When VNbMn2O8 (P2/m) is calculated with PBEsol, the mean distance from the Mn site to its 6 nearest neighbours is 1.911 Å.